According to PBEsol+DMFT, CoC4N2H8O4 (space group C2/m) has a largest lasting moment of a d shell in the paramagnet of 2.871 μB and a largest instantaneous moment of a d shell of 2.896 μB.
According to PBEsol+DMFT, Ni2FeTaO6 (space group R3) has a largest lasting moment of a d shell in the paramagnet of 4.738 μB and a largest instantaneous moment of a d shell of 4.763 μB.
At the PBEsol+DMFT level, YNiP (space group P63/mmc) shows a largest lasting moment of a d shell in the paramagnet of 0.036 μB and a largest instantaneous moment of a d shell of 0.981 μB.
According to PBEsol+DMFT, the (110) surface of Co2Pt3 (space group I4/mmm) (3.8 Å film) has a largest lasting moment of a d shell in the paramagnet of 1.785 μB, a largest instantaneous moment of a d shell of 1.984 μB and a mass enhancement of the quasiparticles of 5.388.
According to PBEsol+DMFT, the F<sub>O</sub> defect (2-fold site) in barium chromium oxide Ba<sub>5</sub>Cr<sub>5</sub>O<sub>14</sub> (space group #164) (1 of 14 replaced) (remark: not the ground state) has a largest lasting moment of a d shell in the paramagnet of 2.881 μB and a largest instantaneous moment of a d shell of 3.033 μB.
According to PBEsol+DMFT, the nickel germanide Ni<sub>5</sub>Ge (space group #65) has a largest lasting moment of a d shell in the paramagnet of 0.180 μB, a largest instantaneous moment of a d shell of 1.021 μB and a mass enhancement of the quasiparticles of 1.755.
According to PBEsol+DMFT, the titanium tantalum vanadium nitride Ti<sub>4</sub>Ta<sub>3</sub>VN<sub>4</sub> (space group #107) has a largest lasting moment of a d shell in the paramagnet of 0.456 μB, a largest instantaneous moment of a d shell of 1.957 μB and a mass enhancement of the quasiparticles of 1.205.
According to PBEsol+DMFT, the V<sub>Ti</sub><sup>0</sup> defect in Ti-Mn compound TiMn<sub>2</sub> (space group #227) (24 atoms/cell) has a largest lasting moment of a d shell in the paramagnet of 0.857 μB and a largest instantaneous moment of a d shell of 2.228 μB.
At the PBEsol+DMFT level, ordered CuSe<sub>0.5</sub>Te<sub>0.5</sub> (space group #122) shows a largest lasting moment of a d shell in the paramagnet of 0.012 μB, a largest instantaneous moment of a d shell of 0.421 μB and a mass enhancement of the quasiparticles of 1.009.
According to PBEsol+DMFT, the (110) surface of Hf5ZrCo4 (space group P4/mmm) (4.4 Å film) has a largest lasting moment of a d shell in the paramagnet of 0.118 μB, a largest instantaneous moment of a d shell of 1.442 μB and a mass enhancement of the quasiparticles of 1.127.
At the PBEsol+DMFT level, Se substituting for B in Co20Al3B6 (space group Fm-3m) (1 in 6) shows a largest lasting moment of a d shell in the paramagnet of 0.699 μB and a largest instantaneous moment of a d shell of 1.560 μB.
According to PBEsol+DMFT, the (100) surface of Co2Pt (space group C2/m) (3.9 Å film) has a largest lasting moment of a d shell in the paramagnet of 1.809 μB and a largest instantaneous moment of a d shell of 1.965 μB.
According to PBEsol+DMFT, ordered V<sub>3</sub>As<sub>0.5</sub>P<sub>0.5</sub> (space group #200) has a largest lasting moment of a d shell in the paramagnet of 0.118 μB, a largest instantaneous moment of a d shell of 1.844 μB and a mass enhancement of the quasiparticles of 1.244.
According to PBEsol+DMFT, the Co-Pd-Pt-Ni compound Co<sub>2</sub>PdPtNi<sub>8</sub> (space group #12) has a largest lasting moment of a d shell in the paramagnet of 1.438 μB, a largest instantaneous moment of a d shell of 1.816 μB and a mass enhancement of the quasiparticles of 2.750.
According to PBEsol+DMFT, the Sr<sub>i</sub><sup>0</sup> defect in strontium copper oxide SrCu<sub>3</sub>O<sub>4</sub> (space group #123) (32 atoms/cell) has a largest lasting moment of a d shell in the paramagnet of 0.783 μB and a largest instantaneous moment of a d shell of 0.926 μB.
According to PBEsol+DMFT, the La<sub>Ba</sub> defect in barium palladium nickel oxide BaPdNiO<sub>4</sub> (space group #74) (1 of 4 replaced) has a largest lasting moment of a d shell in the paramagnet of 1.868 μB and a largest instantaneous moment of a d shell of 1.909 μB.
At the PBEsol+DMFT level, the (100) facet of Fe-Cu compound FeCu<sub>8</sub> (space group #139) (7.6 Å thick film) (remark: not the ground state) shows a largest lasting moment of a d shell in the paramagnet of 2.517 μB and a largest instantaneous moment of a d shell of 2.679 μB.
According to PBEsol+DMFT, chi-WCo<sub>3</sub> has a largest lasting moment of a d shell in the paramagnet of 0.232 μB and a largest instantaneous moment of a d shell of 1.462 μB.
According to PBEsol+DMFT, the (110) facet of Cr-Ir-Ga compound CrIrGa<sub>2</sub> (space group #225) (8.5 Å thick film) has a largest lasting moment of a d shell in the paramagnet of 3.827 μB and a largest instantaneous moment of a d shell of 4.001 μB.
According to PBEsol+DMFT, the Ni<sub>Co</sub> defect in Mn-Co compound Mn<sub>3</sub>Co (space group #123) (1 of 8 replaced) has a largest lasting moment of a d shell in the paramagnet of 3.304 μB and a largest instantaneous moment of a d shell of 3.524 μB.
According to PBEsol+DMFT, the magnesium chromium cobalt sulfide Mg<sub>2</sub>CrCo<sub>3</sub>S<sub>8</sub> (space group #166) (remark: not the ground state) has a largest lasting moment of a d shell in the paramagnet of 3.087 μB and a largest instantaneous moment of a d shell of 3.307 μB.
According to PBEsol+DMFT, the In<sub>Nb</sub> defect in strontium niobium oxide Sr<sub>2</sub>NbO<sub>4</sub> (space group #139) (1 of 5 replaced) has a largest lasting moment of a d shell in the paramagnet of 0.291 μB and a largest instantaneous moment of a d shell of 1.449 μB.
At the PBEsol+DMFT level, CoNi2Sn4 (space group R-3m) shows a largest lasting moment of a d shell in the paramagnet of 0.212 μB and a largest instantaneous moment of a d shell of 1.383 μB.
According to PBEsol+DMFT, MoVSe<sub>2</sub>Te<sub>2</sub> (space group #187) has a largest lasting moment of a d shell in the paramagnet of 0.705 μB and a largest instantaneous moment of a d shell of 1.927 μB.